According to RPBE on rescaled r2SCAN geometries, the bound He–vacancy pair, with the vacancy on the Mo site, in Mo3Si (Pm-3n, #223) (He coordinated by 2 Mo and 4 Si) (remark: not checked against measurements) has a binding energy of interstitial helium to the vacancy excluding ZPE (positive for attraction) of 4.04 eV and a He–vacancy binding energy (relative to interstitial He, positive for attraction, with r2SCAN ZPE correction) of 4.04 eV.
At the RPBE//r2SCAN+rVV10 level, the reaction H(surface) + 1/2 Br2(g) → Br(surface) + 1/2 H2(g) on 4H-SiC(000-1) with a full H monolayer on the surface C atoms, after 1.0 nm⁻² of the H have been replaced by Br (0.98 nm² slab cell) (remark: r2SCAN+rVV10 missed its lab check on metals; on the hexagonally stacked one of this polytype's two terraces) shows a mean reaction energy between zero coverage and this coverage of 0.34 eV.
At the DD-PBE0 on HSE06 geometries level, Al on Y's site next to interstitial O in cubic Y2O3 (Ia-3) (charge +1, spin 1/2, on the Y site with 6 O at a mean 2.28 Å, about C1 symmetry, nucleus: Y with 6 O at 2.22 to 2.36 Å, 2.32 Å from the atom with the most spin) (remark: this charge is never the stable one) shows a Voronoi atomic spin population ρ of -0.007 electrons.
According to r2SCAN meta-GGA, S-for-Cu substitution at the (211) twin boundary in θ-CuAl2 (0.74 nm² per solute atom) (remark: not checked against measurements) has a free-surface segregation energy from its most stable form, off the lattice sites beside an empty Cu site, in bulk CuAl2 (negative if bound) (solute at its most stable site on either fracture surface) of -3.12 eV.
At the level of a mean-field microkinetic model on optB88-vdW//rev-vdW-DF2 (worse than guessing on published processes), thermal ALD of CoSi2 on Co/Si-terminated CoSi2(110) from CoH(PF3)4, then Si2Cl6, then H2 (doses: 10 Pa for 2 s then 100 Pa for 10 s then 100 Pa for 10 s, with 5 s purges) (remark: this model missed its lab check; growth from the precursor alone may be false; some by-products' volatility is assumed; no growth of CoSi2; that may be false, as this functional puts deposition too far uphill; the amount may depend on the film's assumed reach; not yet steady) shows a net number of Co atoms deposited per unit area per cycle at 400 °C of 0.082 atoms/nm² and a net number of Si atoms deposited per unit area per cycle at 400 °C of 0.051 atoms/nm².
According to r2SCAN+rVV10, a C atom (bonded to H, 2 C and Mg; one of 2 alike) of intact adsorbed MgCp2 on clean (101) face of TiO2 in the anatase structure (surface coverage 0.86 nm⁻²) (remark: partly dissociated, with a bond stretched by over 18%) has a d_C-H of 1.09 angstrom, a shortest C-C bond distance of 1.41 angstrom, a C-C bond length (max) of 1.44 angstrom, a d_C-Mg of 2.26 angstrom and a Δz above the uppermost heavy atom of the adsorbate-free surface of 2.4 angstrom.
According to r2SCAN meta-GGA, VAl3 (I4/mmm, #139) (D0₂₂, uniaxial tension along [001], other stresses relaxed) (remark: run without spin, though a magnetic state lies lower at the highest stress) has a transverse strain ε⊥ orthogonal to [100] and the load under an applied tensile strain of 1% of -0.1 %, a transverse strain ε⊥ orthogonal to [100] and the load under an applied tensile strain of 2.5% of -0.3 %, a transverse strain ε⊥ orthogonal to [100] and the load under an applied tensile strain of 5% of -0.6 %, a transverse strain ε⊥ orthogonal to [100] and the load under an applied tensile strain of 7.5% of -0.8 %, a transverse strain ε⊥ orthogonal to [100] and the load under an applied tensile strain of 10% of -0.9 % and a transverse strain ε⊥ orthogonal to [100] and the load under an applied tensile strain of 12.5% of -1.0 %.
According to PBEsol on HSE06 geometries, the Ti-Sc pair (Ti_Hf–Sc_Hf) in monoclinic HfO2 (P21/c, #14) (charge 0, spin 1/2, about C1 symmetry, nucleus: Ti with 7 O at 1.82 to 2.36 Å, part of the defect, 4.23 Å from the atom with the most spin) (remark: a lower, rearranged state exists) has a Voronoi atomic spin population ρ of -0.003 electrons.
According to rev-vdW-DF2, HCOOH* → CHOH* + O* on Ru(0001) with 1.3 1,5-cyclooctadiene molecules per nm² preadsorbed (1.59 nm² cell, cod: 1,5-cyclooctadiene) (remark: this method missed its lab check on clean surfaces' barriers) has an Ea from the adsorbed reactant of 0.60 eV.
At the LC-ωPBE-D3(BJ)/SMD//B3LYP-D4 level, the aqueous cleavage of the Si-N bond of Si(NH2)2(OH)-NHSiH3 (a cluster model of silicon nitride) by F⁻ (1 further explicit water, etchant at 1 mol/L, associative path) (remark: this method missed its lab check; with so few waters the barrier may be far off; ωB97M-V's Si-N barriers are far below those from measured etch rates) shows a Δ‡G at 25 °C (greatest increase from the reactants or any preceding local minimum) of 53.4 kJ mol⁻¹ and a log10(k_Eyring/s⁻¹) per bond at 25 °C with 1 mol/L etchant of 3.4.
According to B3LYP-D4/C-PCM, the second transition state in the aqueous oxidation of the Si-C bond of Si(OH)2F-CH2SiH3 (a cluster model of SiC or SiCO) by peracetic acid (3 further explicit waters, etchant at 1 mol/L, multistep oxidation; at this point: C-O forms, Si-C breaks, O-O breaks and H transfer) has a r(Si–C_leaving) of 2.008 angstrom and an abs(ν_imag) of 536 cm-1.
At the transition-state theory on HSE06-D3(BJ)//r2SCAN+rVV10 level, the reaction ZnEt2 → ZnEt* + Et* (dissociative adsorption) on monolayer h-BN (1.35 nm² cell) (remark: r2SCAN+rVV10 missed its lab check on barriers) shows a log_10 k(300 °C) for barrier crossing by the adsorbed reactant (k in s⁻¹) of -1.0 and a log_10 k(400 °C) for barrier crossing by the adsorbed reactant (k in s⁻¹) of 0.8.
At the DFT (PBEsol) level, the band of the bend of CH bonded to two C (the 7th highest in wavenumber of 9 such; one mode per cell) at the reacting site after the step N-H* + SiPh(OMe)3 → N-SiPh(OMe)2* + MeOH on β-Si3N4(0001) with 6.0 NH2 and 6.0 NH per nm² (1.5 nm² cell) (remark: not checked against measurements; the product may have lower forms; rough, from few k-points) shows an IR intensity per cell summed over both in-plane directions of 3.1 km/mol.
At the r2SCAN+rVV10 on rev-vdW-DF2 geometries level, an ordered monolayer of the phosphonic acid C11H23O3P (R-PO(OH)2 → RPO3H* + ½ H2, R = undec-10-enyl) on (111) face of bare platinum (Γ = 5 molecules nm⁻², 1/cell) (remark: not checked against measurements; includes a rearrangement of the surface) shows a ΔE_rxn per molecule (vs uncoated surface + gas, negative if favourable) of -1.87 eV.
At the r2SCAN meta-GGA level, Ga-doped monoclinic Hf0.25Zr0.75O2 (P21/c) with Ga on 6.25% of cation sites and charge-compensating vacancies on 1.56% of O sites (fully relaxed, single Zr23Hf7Ga2O63 SQS) shows a direction-averaged clamped-strain static permittivity of 19.2, a lowest principal static dielectric constant at constant strain of 16.2, an intermediate principal value of the clamped static dielectric tensor of 19.8 and an ε_max^S (static, largest principal value) of 21.5.
At the r2SCAN+rVV10 level, Ta_S in free-standing monolayer 2H-WS2 (remark: a lower bound, as the guest's own compounds aren't counted; not checked against measurements) shows a neutral dopant formation energy in W-rich conditions with bcc Ta as the dopant reference of 4.17 eV and a neutral dopant formation energy in S-rich conditions with bcc Ta as the dopant reference of 5.44 eV.
At the r2SCAN meta-GGA level, an O atom (bonded to 3 Ga; 3.55 Å from the defect) at an O vacancy holding one H (charge +1; as H on metal; the missing O was bonded to 1 In and 2 Ga; nearest metals Ga at 1.9 Å, In at 2.2 Å, Ga at 2.3 Å, Ga at 3.1 Å and Ga at 3.7 Å) in indium gallium oxide (amorphous, 1 In per 2 Ga) (remark: not checked against measurements; a learned potential made the glass; without the cell's charged background, about 0.2 eV higher per unit of positive charge; with the core hole its sign may differ) shows an O 1s BE shift (initial state only) vs. mean O BE of the defect-free film of 0.53 eV and a ΔEB(O 1s, initial state) with respect to the same site in the defect-free cell of 0.06 eV.
At the r2SCAN+rVV10 level, the etch step (*Si)2(*SiH)Si• + FNO(g) → (*Si)2(*SiH)SiF + NO(g) (the dangling bond taking F from FNO) on (2×1)-reconstructed Si(100) surface with each dimer atom capped by a single H (A_cell = 1.18 nm²) (remark: not checked against measurements; other bonds change too) shows an energy of the separated products relative to the separated reactants of -2.89 eV, a relative energy of the adsorbed product state (separated reactants = 0) of -4.54 eV and an E_des of the gaseous product of 1.65 eV.
According to binary-encounter-Bethe (BEB) theory on G0W0 levels//ωB97X-D3(BJ), gaseous ZnCl(OEt) (name: chloro(ethoxo)zinc) (remark: not checked against measurements) has a k_ion (Maxwellian electrons, kBT = 2 eV) of 2.3e-16 m³/s, a k_ion (Maxwellian electrons, kBT = 3 eV) of 2.2e-15 m³/s, a k_ion (Maxwellian electrons, kBT = 5 eV) of 1.5e-14 m³/s and a k_ion (Maxwellian electrons, kBT = 10 eV) of 8.6e-14 m³/s.
At the LAK on r2SCAN geometries level, an O atom (bonded to 4 Zn; 3.93 Å from the defect) at interstitial H (charge +1; as a hydroxyl; nearest metals Zn at 2.4 Å, Zn at 2.4 Å, Zn at 2.6 Å, Zn at 2.6 Å and In at 2.7 Å) in indium zinc oxide (amorphous, 1 In per 5 Zn) (remark: such values missed their lab check; a learned potential made the glass) shows a C_Q (e²qQ/h) of ¹⁷O of 2.67 MHz.
According to r2SCAN on HSE06 geometries, the Zr-C pair (Zr_Al–C_Al) in alpha-Al2O3 (charge -1, spin 1/2, about C1 symmetry, nucleus: O with 1 C at 1.28 Å and 3 Al at 1.90 to 2.23 Å, 1.28 Å from the atom with the most spin) (remark: this charge is never the stable one; the sign means little, as η is near 1) has a ¹⁷O nuclear quadrupole coupling e²Qq/h of -4.16 MHz.
According to rev-vdW-DF2, subsurface interstitial B under the Si/Ti-terminated C54-TiSi2(131) surface (with a < b < c, B at 1.4 atoms/nm², most stable configuration at most 2.15 Å beneath the surface) has a frozen-host frequency of the lowest-lying of the three vibrational modes of the boron atom of 394 cm-1, a B vibrational frequency (second highest of three modes, frozen lattice) of 494 cm-1 and a B vibrational frequency (highest of three modes, frozen lattice) of 504 cm-1.
According to r2SCAN meta-GGA, an O atom (bonded to 3 In and 1 Ga; 3.48 Å from the defect) at an O vacancy (charge 0; the missing O was bonded to 1 In and 2 Ga; nearest metals Ga at 1.7 Å, Ga at 2.0 Å, In at 2.4 Å, In at 2.9 Å and Ga at 3.7 Å) in indium gallium oxide (amorphous, 2 In per 1 Ga) (remark: not checked against measurements; a learned potential made the glass; it may ionize in a larger cell; with the core hole its sign may differ) has an O 1s BE shift (initial state only) vs. mean O BE of the defect-free film of 0.30 eV and a ΔEB(O 1s, initial state) with respect to the same site in the defect-free cell of -0.09 eV.
According to B3LYP-D4/C-PCM, the fourth intermediate in the aqueous cleavage of the Ge-O bond of Ge(OGeH3)2(OH)-OGeH3 (a cluster model of GeO2) by acid hydrolysis with H3O⁺ (3 further explicit waters, etchant at 1 mol/L, associative path; at this point: adduct) has a r(Ge–O_leaving) of 2.205 angstrom.